Crystal, Space group, System, Theory, Remark, Result
Y5AlN6, Cmmm, -, r2SCAN+D3(BJ)-ATM, -, volume 13.8 Å³ per atom
tetragonal AlB4N5, I-4, at a pressure of 4 GPa, GFN1-xTB (tight binding), -, volume 6.8 Å³ per atom
tetragonal TaWSi2As2, P4mm, -, HISS, -, volume 15.4 Å³ per atom
triclinic AgMnInS3, P1, -, DFT-PBEsol, -, lattice constant a 3.963 Å; lattice constant b 5.659 Å; lattice constant c 6.902 Å; density 4.617 g/cm³; mean distance to the nearest neighbour 2.384 Å; shortest distance from S to its first shell of neighbours 2.321 Å
hexagonal phosphorus trichloride, P63, at a pressure of 1 GPa, HSE06+D3, without LO-TO splitting, highest zone-center phonon 517 cm⁻¹
tetragonal CaVMnP2, I-4m2, -, DFT-r2SCAN, doubtful: it relaxed to a cell whose proportions differ from the given one's by over 8%, formation energy -0.95 eV per atom
tetragonal LaYPt2B2N2, P4mm, -, DFT-r2SCAN, -, formation energy -1.25 eV per atom
orthorhombic Ag4Zn2Al, Cmmm, -, DFT-HSE06, -, volume 17.5 Å³ per atom